amorphous InGaZnO4 (a-InGaZnO4), O atom (bonded to 2 In and 2 Zn; 2.68 Å from the defect) at an O vacancy holding one H (charge -1; as H on metal; the missing O was bonded to 2 In, 1 Ga and 1 Zn; nearest metals In at 1.6 Å, In at 2.0 Å, Zn at 2.2 Å, Ga at 3.3 Å and Ga at 3.4 Å) | r²SCAN (remark: not checked against measurements; a learned potential made the glass; metals trap two of the electrons, and in HSE06 such forms are almost never as stable as charge +1; without the cell's charged background, about 0.2 eV higher per unit of positive charge; with the core hole its sign may differ) | initial-state O 1s binding-energy shift (relative to its element's mean in the defect-free film): -0.22 eV | initial-state O 1s binding-energy shift (relative to the same atom without the defect): 0.03 eV